Simulation summary

With r2SCAN+rVV10, we obtain for polar orthorhombic (Pca21) HfO2 with Si on 6.25% of the cation sites, with the dopants filling adjacent cation planes in turn, normal to the polar phase's b axis (stress-free, Hf30Si2O64 cell) a theoretical density of 10.129 g/cc and an effective frequency of the polar lattice vibrations of 284 cm⁻¹.
With rev-vdW-DF2 with spin-orbit coupling, we obtain for the 2D heterojunction of monolayer BN and polar α-In$_{2}$Se$_{3}$-structured monolayer Al$_{2}$Se$_{3}$ (√7×√7 on √3×√3 cells, rotated by 11°, the polar layer strained to fit, the polar layer's dipole towards BN, which lies on its fourfold side) (remark: not checked against measurements) a valence band maximum relative to the vacuum above (at Γ in the supercell's folded zone) of -4.910 eV, a fraction of the VBM state localized on layer 1 from the bottom of 100 %, a fraction of the VBM state localized on layer 2 from the bottom of 0.00 %, a CBM energy vs. upper vacuum level (supercell Γ point) of -3.322 eV, a CBM weight on layer 1 from the bottom of 99 % and a CBM weight on layer 2 from the bottom of 1 %.
Calculations on a free pair of neutral niobium and xenon atoms (lowest electronic state found, relative to the separate atoms) with scalar-relativistic r2SCAN (remark: not checked against measurements) yield an interaction energy at a separation of 0.35 Å of 8520.9 eV, an interaction energy at a separation of 0.4 Å of 5857.7 eV, an interaction energy at a separation of 0.45 Å of 4215.1 eV, an interaction energy at a separation of 0.5 Å of 3138.9 eV, an interaction energy at a separation of 0.6 Å of 1810.7 eV and an interaction energy at a separation of 0.7 Å of 1055.9 eV.
With rev-vdW-DF2, we obtain for Nb(CH$_{3}$)$_{3}$Cl$_{2}$ on Si-terminated NbSi$_{2}$(10$\bar{1}$2) (remark: this method missed its lab check) a ΔE$_{ads}$ (negative for stable adsorption) of -1.72 eV and a formation energy taking Nb(s), CH$_{4}$(g), HCl(g) and H$_{2}$(g) as the reference states of -0.45 eV.
Calculations on HCl on the hydroxylated (0001) surface of hexagonal La$_{2}$O$_{3}$ carrying 10.0 OH groups per nm² (coverage 0.83 per nm², intact) with r2SCAN+rVV10 (remark: one of several forms of this termination; the surface is metastable, as it has a lower form; at best metastable, as a reacted form is lower in r2SCAN+rVV10) yield a shortest nonbonded distance from Cl of the adsorbed species to La of the substrate surface of 4.32 Å and a largest change in d(Cl–H) from the free to the adsorbed molecule of 0.005 Å.
With r2SCAN-D4//ωB97X-D3(BJ), we obtain for neutral loss of OH on electron ionization of gaseous HNO$_{3}$ (products: NO$_{2}$⁺ + OH + 2 e⁻) (parent molecule: nitric acid) a minimum energy thermochemically required for the reaction at 0 K of 11.67 eV.
Calculations on the oxidative addition NiCl$_{2}$(g) + HCl(g) → NiHCl$_{3}$(g) with ωB97M-V on a saddle from the learned potential OrbMol-v2 (remark: not checked against measurements; DFT didn't confirm this saddle) yield a transition-state electronic energy relative to the separated reactants (triplet path) of 223.2 kJ/mol.
With rev-vdW-DF2//r2SCAN+rVV10, we obtain for the etch step H(g) → H (on the site's own Si), with the surface's Ge-Si parted (the first reaction of H• near the Si-Ge dimer bond of (*Ge)2(*GeH)SiH) on Si$_{0.5}$Ge$_{0.5}$(100) 2×1 with a single H bonded to each dimer atom (at a site where one Si atom starts bonded to H at 1.49, Ge at 2.38, Ge at 2.39, Ge at 2.44 Å, 1.22 nm² cell) (remark: not checked against measurements; its electronic state is in doubt; one random arrangement of the alloy) a reaction energy from the separated reactants to the product of -1.35 eV.
With a collision-limit estimate on r2SCAN-D4//PBE0-D3(BJ), we obtain for the gas-phase reaction MgCpI → MgCp + I (remark: not checked against measurements) an upper-bound log10 k(p→∞) at 200 °C, with k in s⁻¹ of -20.8, an upper-bound log10 k(p→∞) at 300 °C, with k in s⁻¹ of -14.3 and an upper-bound log10 k(p→∞) at 400 °C, with k in s⁻¹ of -9.7.
Calculations on the etch step (*N)3Si(NH2) + H2O(g) → (*N)2Si(NH2)(OH) + *NH (H2O breaking the Si-N back bond) on NH$_{2}$/NH-terminated β-Si$_{3}$N$_{4}$(10$\bar{1}$0) (4.5 NH$_{2}$/nm², 4.5 NH/nm²) (1.32 nm² cell) with RPBE//r2SCAN+rVV10 (remark: not checked against measurements) yield a pre-reaction adsorption energy (negative = favorable) of -0.21 eV and a reaction energy ΔE at the best site identified (product minus isolated reactants) of -0.08 eV.
Calculations on ZnO (P63mc) with Br on 2.78% of the O sites (1.2×10²¹ cm⁻³) (periodic array of neutral dopants, at the undoped r2SCAN lattice, no spin-orbit coupling) with r2SCAN meta-GGA (remark: not checked against measurements) yield an electron Fermi energy (E$_{F}$ − E$_{c}$) from the unperturbed host band structure at the same carrier concentration of 1.216 eV and a D(E$_{F}$) for rigid bands of the pure host at matched electron density of 2e+21 per eV per cm³.
With r2SCAN+rVV10, we obtain for the reaction Si-O + H2O → Si-OH + H-O of one molecule with one Si-O bond in amorphous-phase HfSiO$_{4}$ (at one 1.62 Å bond picked as typical, with the attacked Si bonded to 4 O, and the leaving O to 2 Si at an angle of 133° to the bond, before the molecule comes) (remark: a learned potential made the glass) a Bader charge on the attacked Si atom of 3.25 e and a q$_{Bader}$(leaving O) of -1.62 e.
With rev-vdW-DF2, we obtain for (CH3)3CNH2 adsorbed on Si-terminated TaSi2(10-12) (remark: this method missed its lab check) a ΔE$_{ads}$ (negative for stable adsorption) of -1.16 eV and a formation energy taking CH$_{4}$(g), NH$_{3}$(g) and H$_{2}$(g) as reference states of 1.44 eV.
With ωB97M-V//ωB97X-D3(BJ), we obtain for the gas-phase dissociation Ir(SiH3)(CO)4⁺ → Ir(SiH3)(CO)3⁺ + CO (remark: not checked against measurements; far from the other functionals) an E$_{diss}$ at 0 K of 1.55 eV.
Calculations on a freestanding (100) thin film (t = 0.72 nm) of nickel monoaluminide (NiAl) in Pm$\bar{3}$m (5 atomic layers, both faces Al-terminated, with 6.1 N atoms/nm² adsorbed in an ordered layer on the top face, 300 K, current along [010]) with PBEsol on rescaled r2SCAN geometries (remark: not checked against measurements) yield a ballistic conductance per width G/W at -0.2 eV relative to the Fermi level of 7.87 G₀/nm, a ballistic conductance per width G/W at -0.1 eV relative to the Fermi level of 7.50 G₀/nm, a ballistic conductance per width G/W at +0.1 eV relative to the Fermi level of 7.77 G₀/nm and a ballistic conductance per width G/W at +0.2 eV relative to the Fermi level of 7.63 G₀/nm.
With B3LYP-D4/C-PCM with 12 explicit outer waters, we obtain for [Mn(C$_{2}$H$_{4}$O$_{7}$P$_{2}$)(H$_{2}$O)$_{4}$]2- in aqueous media (octahedral, sextet, ligand bound by 2 phosphoryl O, protonated at alcohol O; ligand, in any protonation state: 1-hydroxyethane-1,1-diphosphonate) a Mn–O(ligand phosphoryl) bond distance (mean) of 2.162 Å, an average Mn–O distance to the coordinated water molecules of 2.249 Å, a number of hydrogen bonds donated to outer-sphere water molecules of 5 and a number of hydrogen bonds donated to the solute by outer-shell water molecules of 11.
Calculations on $\mathrm{N_{i}}$ in zirconium trialuminide (Al$_{3}$Zr) in Pm$\bar{3}$m with GGA-PBEsol (remark: not checked against measurements) yield a formation energy above that of the most favorable N site, at the Al-rich extreme where the formation energy of a native defect falls to zero of 0.30 eV, a formation energy above that of the most favorable N site, at the Zr-rich extreme where the formation energy of a native defect falls to zero of 0.00 eV and a formation energy relative to the most stable N site, at the midpoint of the chemical potential range of 0.00 eV.
With B2GP-PLYP-D3(BJ)//ωB97X-D3(BJ), we obtain for the gas-phase dissociation Ru(PhEt)(chd) → Ru(PhEt) + chd (PhEt: ethylbenzene, chd: 1,3-cyclohexadiene) (remark: not checked against measurements) an energy required to break the bond at T = 0 K of 4.11 eV.
With r2SCAN ΔSCF on r2SCAN+rVV10 geometries, we obtain for a Cl atom (in Cl3Si; bonded to Si, and to Hf of the surface; one of 2 alike) of reacted SiCl4 (split into Cl3Si (on Hf and O) and Cl (on Hf)) on hydroxylated monoclinic HfO2(-111), with 2.3 terminal OH and 2.3 bridging OH per nm² (coverage 0.76 per nm²) (remark: not checked against measurements; other products may be lower) a Cl 2p3/2 core-level shift (CLS) from the line of Cl bound to Si in gas-phase SiCl$_{4}$ of -1.95 eV, a Cl 2p3/2 CLS in the initial-state approximation, relative to Cl bonded to Si in isolated SiCl$_{4}$ molecules of -0.47 eV and a Cl 2p3/2 BE shift due to final-state effects, referenced to Cl bound to Si in SiCl$_{4}$ vapor of -1.48 eV.
With harmonic transition-state theory on r2SCAN+rVV10//rev-vdW-DF2, we obtain for the reaction Mo(CH2CHCH2)Cp(CO)2* → Mo(CH2CHCH)Cp(CO)2* + H* on Mo(110) precovered with 1.7 (Cp) per nm² (1.75 nm² cell) (remark: the same calculation in rev-vdW-DF2 missed its lab check on clean surfaces' barriers; an adsorbed state may be short-lived; no saddle, as the path falls straight to the products; may be too fast, as any rise to the separated fragments isn't counted) a log10 of the rate constant of the forward reaction in s⁻¹ at 200 °C of 12.0, a log10 of the rate constant of the forward reaction in s⁻¹ at 300 °C of 12.2 and a log10 of the rate constant of the forward reaction in s⁻¹ at 400 °C of 12.4.
With optB88-vdW//rev-vdW-DF2, we obtain for the reaction Cu(hfac)2(g) + 4 [AlH(CH3)2]2(g) → CuAl2(s) + 2 Al(hfac)(CH3)2(g) + 4 Al(CH3)3(g) + 4 H2(g) (hfac: hexafluoroacetylacetonate) (remark: this method missed its lab check, putting depositions too far uphill) an electronic energy of reaction of -2.43 eV, a reaction free energy ΔG(T = 200 °C, p$_{i}$ = 1 bar for each gas) of -6.00 eV, a reaction free energy ΔG(T = 300 °C, p$_{i}$ = 1 bar for each gas) of -6.68 eV and a reaction free energy ΔG(T = 400 °C, p$_{i}$ = 1 bar for each gas) of -7.37 eV.
Calculations on Sc-doped wurtzite AlN with Sc on 25% of cation sites ((0001) film at +1% biaxial strain, one quasi-random Al36Sc12N48 cell) with HSE06 on r2SCAN+rVV10 geometries (remark: this method missed its lab check) yield a theoretical bandgap (counting any defect levels) of 4.59 eV.
With PBE0-D3(BJ)/SMD//B3LYP-D4, we obtain for the ring-opening reaction between aqueous OH⁻ and the strained-SiO$_{2}$ model compound SiF$_{2}$O(SiH$_{2}$O) via Si–O scission at SiF$_{2}$-O (3 further explicit waters, etchant at 1 mol/L, associative path) (remark: this method missed its lab check; no saddle was found, so a constrained structure stands in for it; in ωB97M-V/SMD it lies below a neighboring minimum, so is no barrier from that side) a ΔG$_{TS1}$ referenced to the separate reactants (Si–O bond making and H transfer, T = 25 °C) of 36.2 kJ mol⁻¹.
Calculations on the gas-phase reaction SiH3(NHtBu) → SiH2 + tBuNH2 with CCSD(T)//PBE0-D3(BJ) (remark: not checked against measurements) yield a molar enthalpy of reaction, Δ_rH_m, at 298 K of 269.4 kJ mol⁻¹.